{"compound": "dissociation of adsorbed CH3OH into adsorbed CH2OH and H on the Si/Ti-terminated Ti5Si3(0001) surface", "method": "optB88-vdW//rev-vdW-DF2", "remark": "not checked against measurements; the program warned about an electronic state", "reaction energy for separately adsorbed reactants and products [eV]": -1.67}
{"compound": "reaction SiCH3* → CH3* + Si* on Si-terminated HfSi(210) (axes b < c < a)", "method": "RPBE//rev-vdW-DF2", "barrier height from the adsorbed reactant to the transition state [eV]": 0.76}
{"compound": "reaction Rh(cod)(Cp)* → Rh(cyclo[CH2CH2CHCHCH2CHCHCH])(Cp)* + H* on Rh(211) precovered with 7.9 O per nm²", "system": "1.78 nm² cell, cod: 1,5-cyclooctadiene", "method": "r2SCAN+rVV10//rev-vdW-DF2", "remark": "the same calculation in rev-vdW-DF2 missed its lab check on clean surfaces' barriers; the barrier may be too high, as the path starts above the reactants' lowest state; the layer rearranges into a higher form than its reference, and a lower one may exist; the slab's lower magnetic state isn't used", "transition-state energy relative to the gas-phase reactant [eV]": -0.69, "difference in gas-referenced transition-state energy between the covered and clean surfaces (covered − clean) [eV]": 2.64}
{"compound": "H_i near the a-ZrO2/a-Al2O3 interface", "system": "0.3 Å into the amorphous Al2O3 from interface 2, bonded to 1 O at charge +1, bonded to 2 Zr at charge -1", "method": "DFT-HSE06", "remark": "one site in one model", "spin-only total magnetic moment of the supercell, charge state +1 [μ_B]": 0.00, "d(H–O), shortest bond of the H atom, q = +1 [Å]": 0.964, "Q(H) from IAO analysis, charge state +1 [e]": 0.38}
{"compound": "m-HfO2", "system": "Sr-vacancy pair (Sr_Hf–V_O), on the O site with 3 Hf neighbours at a mean 2.08 Å, net spin 0 μB at charge 0 and 1 μB at charge -1", "method": "DFT-r2SCAN", "remark": "the host also self-traps holes; such energies were too low in their lab check", "vertical transition energy for radiative hole capture, initial charge state -1 [eV]": 2.30}
{"compound": "interstitial H near the interface of SiO2 on relaxed Si0.25Ge0.75(001)", "system": "0.4 Å into the Si0.25Ge0.75 from interface 1, bonded to 2 Si at charge +1, bonded to 1 Si at charge -1", "method": "DFT-r2SCAN", "remark": "one site in one model; a metastable level in HSE06; its rebonding leaves an atom further out short of a bond; the same calculation in HSE06 missed its lab check", "0/-1 trap level above the Si0.25Ge0.75 valence band edge [eV]": 0.06}
{"compound": "bixbyite In2O3", "system": "Mn-for-In substitution, on the In site with 6 O neighbours at a mean 2.18 Å, net spin 3 μB at charge +1 and 4 μB at charge 0, in a metastable form at charge 0", "method": "DD-r2SCAN", "remark": "the host also self-traps holes; such values missed their lab check", "free-to-bound emission linewidth at 0 K (hole capture in charge state 0) [eV]": 0.49}
{"compound": "amorphous In-Ga-Zn oxide (In:Ga:Zn = 1:3:6)", "system": "Zn atom (bonded to 4 O; to 5 O without the defect; 3.75 Å from the defect) at interstitial H (charge -1; as a hydroxyl; nearest metals Zn at 2.6 Å, Zn at 2.7 Å, Zn at 2.9 Å, Ga at 3.0 Å and In at 3.2 Å)", "method": "LAK on r2SCAN geometries", "remark": "such values missed their lab check; a learned potential made the glass; it may ionize in a larger cell; metals trap two of the electrons, and in HSE06 such forms are almost never as stable as charge +1", "⁶⁷Zn quadrupolar coupling constant C_Q [MHz]": 16.4}
{"compound": "Bi3SbTe6", "space_group": "R-3m", "system": "P on Te's site, an ordered alloy, on the 6c site with 3 Bi neighbours at a mean 3.07 Å", "method": "HSE06 + a hydrogenic model with r2SCAN's band mass", "remark": "spin-orbit coupling matters here, and is left out; this method missed its lab check", "E(−1/0) - E_VBM [eV]": 0.00, "E_CBM - E(−1/0) [eV]": 0.72}
{"compound": "uncovered (110) face of tantalum", "system": "surface Ta atom (bonded to H and 10 Ta, and to B of the adsorbate; level with the adsorbate-free surface's top heavy atom; one of 2 alike) beside reacted B2H6 (split into 2 × BH2 (on Ta) and 2 × H (on Ta)), coverage 0.81 per nm²", "method": "r2SCAN on r2SCAN+rVV10 geometries", "remark": "other products may be lower", "Ta Bader charge (ground state) [e]": 0.33, "final-state partial charge on Ta from Bader analysis, including the charge of the core hole [e]": -0.40}
{"compound": "zinc-blende InP", "space_group": "F-43m", "system": "B on In's site next to interstitial H, charge +1, C3v symmetry, local vibrational mode: the highest of 10, mainly a stretch of P-H", "method": "DFT-r2SCAN", "harmonic frequency ω [cm^-1]": 2334, "harmonic vibrational frequency (64-site supercell, single k-point) [cm^-1]": 2361, "harmonic vibrational frequency of the deuterated defect (H → D) [cm^-1]": 1677}
{"compound": "Cl substituting for Al at the coincidence interface of IrAl(110) with Ta-terminated WC-type TaN(0001)", "system": "substituting on the most open Al site, one solute atom per 1.14 nm², matched at 9:16 surface cells, rotated by 5.9°, TaN strained by -0.4% and -4.2%", "method": "DFT-r2SCAN", "remark": "not checked against measurements; an idealized interface, with no sites tried inside the TaN", "segregation energy relative to a substitutional site in bulk IrAl (negative = favorable segregation) [eV]": -1.88}
{"compound": "reaction Mo(N(CH3)2)3* → Mo(N(CH3)2)2* + N(CH3)2* on Mo/Si-terminated tetragonal MoSi2(110)", "method": "harmonic transition-state theory on rev-vdW-DF2", "remark": "this method missed its lab check on barriers", "200 °C forward rate constant, log10(k/s⁻¹)": 3.1, "300 °C forward rate constant, log10(k/s⁻¹)": 4.7, "400 °C forward rate constant, log10(k/s⁻¹)": 5.8, "base-10 logarithm of the per-site reverse rate constant in s⁻¹ at 300 °C and unit coverages": 4.0}
{"compound": "polar Pca2₁ phase of ZrO2 with 6.25 cat.% Sn", "system": "clamped to the polar phase's (111) plane at 0% biaxial strain, in its own lowest orientation, one quasi-random Zr30Sn2O64 cell", "method": "DFT-PBEsol", "remark": "not checked against measurements", "energy relative to the polar o-phase (Pca2_1) film [meV per formula unit]": 0.0}
{"compound": "amorphous InGaZnO_x (In/Ga/Zn molar ratio 3/2/1)", "system": "O atom (bonded to 1 In, 2 Ga and 1 Zn; 3.26 Å from the defect) at an O vacancy (charge +2; the missing O was bonded to 2 In, 1 Ga and 1 Zn; nearest metals In at 2.4 Å, In at 2.5 Å, Ga at 2.6 Å, Zn at 2.9 Å and Zn at 3.0 Å)", "method": "DFT-r2SCAN", "remark": "not checked against measurements; a learned potential made the glass; without the cell's charged background, about 0.2 eV higher per unit of positive charge; with the core hole its sign may differ", "O 1s XPS binding energy shift (initial-state approximation) referenced to the mean of all O sites in the defect-free film [eV]": 0.04, "ΔE_B(O 1s, initial state) with respect to the same site in the defect-free cell [eV]": -0.13}
{"compound": "O vacancy with added Cl near the amorphous HfO2/amorphous SiO2 interface", "system": "1.2 Å into the amorphous HfO2 from interface 1", "method": "TASK", "remark": "one site in one model; shallow levels aren't counted; includes a wider rearrangement of the stack", "stable charge state at the VBM of amorphous HfO2 [e]": 1, "defect charge state with the Fermi level at the conduction band edge of amorphous HfO2 [e]": -1}
{"compound": "amorphous Ga2O3", "system": "O atom (of a hydroxyl; neighbours Ga at 1.88 Å (which has 4 O), Ga at 1.94 Å (5 O); H at 0.976 Å; 0.98 Å from the defect) at interstitial H (charge +1; as a hydroxyl; nearest metals Ga at 2.4 Å, Ga at 2.5 Å, Ga at 3.0 Å, Ga at 3.1 Å and Ga at 3.2 Å)", "method": "r2SCAN with a full core hole", "remark": "such values missed their lab check; a learned potential made the glass", "change in oxygen K-edge X-ray absorption onset energy from that of the same atom without the defect [eV]": 2.71, "shift of the intensity-weighted mean energy of the O K-edge absorption vs. the same atom with the defect absent [eV]": 1.01}
{"compound": "CdTe", "space_group": "F-43m, cubic", "system": "interstitial Na at the Te core of the Frank partial of interstitial type, Burgers vector 1/3⟨111⟩, line along ⟨110⟩, fault plane (111), lowest core structure found, one defect per 18.5 Å of line", "method": "DFT-r2SCAN", "remark": "this method missed its lab check in Si; the clean core has a lower form, which was corrected for; includes the potential of a charged line, which depends on the cell", "defect–dislocation interaction energy, attraction counted as positive, Fermi energy 0.27 eV above the valence band edge [eV]": 0.88, "defect–dislocation interaction energy, attraction counted as positive, Fermi energy 1.13 eV above the valence band edge [eV]": 1.64}
{"compound": "ZrN", "space_group": "Fm-3m, cubic", "system": "randomly distributed B_N substitutional defects, 2.9 per 100 lattice sites, or 6% of the N sites", "method": "r2SCAN on PBEsol geometries", "approximate relative contribution of zirconium to the PDOS at E_F [%]": 82, "approximate relative contribution of nitrogen to the PDOS at E_F [%]": 17, "approximate relative contribution of boron to the PDOS at E_F [%]": 1}
{"compound": "MgZn7Se8", "space_group": "F-43m", "system": "Ge on Se's site, an ordered alloy, on the 16e site with 4 Zn neighbours at a mean 2.47 Å", "method": "DD-RSH-CAM", "nearest-neighbor Ge-Zn distance (charge state 0) [Å]": 2.42, "off-center displacement of Ge (charge state 0) [Å]": 0.13, "nearest-neighbor Ge-Zn distance (charge state -1) [Å]": 2.38, "off-center displacement of Ge (charge state -1) [Å]": 0.10, "nearest-neighbor Ge-Zn distance (charge state -2) [Å]": 2.35, "off-center displacement of Ge (charge state -2) [Å]": 0.03}
{"compound": "F-for-O substitution in amorphous Ga-Zn oxide with 1 Ga to every 2 Zn", "system": "charge -1, as a fluoride ion, with two electrons trapped near it, with F bonded to Zn at 1.92 Å, Zn at 2.25 Å", "method": "DFT-r2SCAN", "remark": "a learned potential made the glass; the ion has left its site, so it's more like an interstitial near a neutral vacancy", "wavenumber of the highest harmonic normal mode of the defect in a frozen host [cm^-1]": 416, "Bader charge q_Bader of that F [e]": -0.81}
{"compound": "As2Se3 in the amorphous state", "system": "reaction Se-Se + H2O → Se-OH + H-Se of one molecule with one Se-Se bond, at one 2.46 Å bond picked for a low transition state, with the attacked Se bonded to 1 As and 1 Se, and the leaving Se to 1 As and 1 Se at an angle of 80° to the bond", "method": "r2SCAN on r2SCAN+rVV10 geometries", "remark": "the same calculation in r2SCAN+rVV10 missed its lab check on reaction energies; a learned potential made the glass", "E(product) − E(empty glass) − E(free molecule) [eV]": 1.21}
{"compound": "In-Zn-O in the amorphous phase (In:Zn at. ratio 2:1)", "system": "Zn atom (bonded to 5 O; 3.34 Å from the defect) at an O vacancy (charge 0; the missing O was bonded to 3 In; nearest metals In at 1.7 Å, In at 2.3 Å, In at 2.5 Å, In at 3.0 Å and In at 3.2 Å)", "method": "DFT-r2SCAN", "remark": "such values missed their lab check; a learned potential made the glass; the structure isn't a minimum in HSE06; the sign means little, as η is near 1", "⁶⁷Zn quadrupolar coupling constant C_Q [MHz]": 20.1, "EFG tensor asymmetry": 0.96}
{"compound": "substitutional P at the Si site 0.4 Å below the Sc-terminated ScSi(010) surface", "system": "axes c < a < b", "method": "rev-vdW-DF2", "remark": "this method missed its lab check on pure metals; reference state: run without spin, though it may be magnetic", "segregation energy relative to the equivalent site 5.4 Å below the surface (negative if this site is favored) [eV]": 0.10}
{"compound": "wurtzite GaN co-doped with Ca (25% of cation sites) and Ge (25% of cation sites)", "system": "stress-free, one quasi-random Ga24Ca12Ge12N48 cell, uniform polarization reversal through the layered hexagonal structure", "method": "r2SCAN+rVV10", "remark": "not checked against measurements", "switching barrier E_b [meV per formula unit]": 340.4, "E_reversed − E_initial (dopants fixed in place) [meV per formula unit]": 8.3, "½ΔP on switching, c-axis component [μC cm⁻²]": 118.5}
{"compound": "baddeleyite (ZrO2)", "system": "N-for-O substitution, on the O site with 3 Zr neighbours at a mean 2.09 Å, net spin 0 μB at charge +3 and 1 μB at charge +2, in a metastable form at charge +2", "method": "DFT-HSE06", "remark": "one charge is never the lowest (negative U); the spin is unsure; a lower electronic state was found; one vibration describes it poorly; from an extrapolated curve; such values missed their lab check", "Huang–Rhys factor in charge state +2, starting from the geometry of charge state +3": 110}
{"compound": "Co", "space_group": "Fm-3m, cubic", "system": "copper impurity atom on the (111) facet, unreconstructed, with the B step (close-packed, with a triangular microfacet), on the vicinal (332) surface with terraces 11.3 Å wide, one Cu per 7.3 Å of step, with Cu in place of a top-layer Co atom in the terrace's middle", "method": "DFT-PBEsol", "remark": "converged only to about 0.04 eV", "work-function shift Δφ with respect to the clean surface [eV]": 0.00}
{"compound": "Ti at the Σ5 (310)[001] symmetric tilt grain boundary in bcc W", "system": "substituting for W, 3.15 solute atoms per nm²", "method": "DFT-r2SCAN", "remark": "the solute's site lies off the boundary plane", "closest Ti-W approach [Å]": 2.56, "net atomic charge of the Ti solute from Bader analysis [e]": 1.21, "Δδ_n (normal expansion, relative to clean GB) [Å]": -0.02}
{"compound": "Mo3Si", "space_group": "Pm-3n, cubic", "system": "Cr3Si-type structure, in tension along [110], other stresses relaxed", "method": "DFT-r2SCAN", "remark": "past the first instability in r2SCAN", "strain energy at 20% tensile strain [meV atom⁻¹]": 361.6, "strain energy at 22.5% tensile strain [meV atom⁻¹]": 426.1, "strain energy at 25% tensile strain [meV atom⁻¹]": 490.7, "strain energy at 27.5% tensile strain [meV atom⁻¹]": 554.8, "strain energy at 30% tensile strain [meV atom⁻¹]": 617.8, "strain energy at 32.5% tensile strain [meV atom⁻¹]": 679.3}
{"compound": "F-43m phase of AlAs with Si-for-As substitution at 6.25% of the As positions (doping level 1.4×10²¹ cm⁻³)", "system": "periodic array of neutral dopants, at the undoped r2SCAN lattice, no spin-orbit coupling", "method": "HSE06 on r2SCAN geometries", "remark": "this method missed its lab check", "calculated change in the gap between the host-like VBM and CBM on doping [eV]": -0.198}
{"compound": "bare (110) surface of NiAl", "system": "ordered monolayer of the phosphonic acid C4H11O3P (R-PO(OH)2 → RPO3* + H2, R = butyl), 3.46 molecules per nm², 2 per cell", "method": "rev-vdW-DF2", "remark": "the molecules pull a cation off the surface, and may etch it", "number of gauche torsions along the tails, N_g [per cell]": 0, "avg. no. of bonds to substrate [per molecule]": 3.5, "avg. bond length, adsorbate O to substrate Al [Å]": 1.89}
{"compound": "excess Rh atom in non-crystalline SrTiO3", "system": "charge 0, mean over cells", "method": "DFT-r2SCAN", "remark": "not checked against measurements; a learned potential made the glass", "effective migration barrier over 10 Å, measured from the lowest site [eV]": 1.45}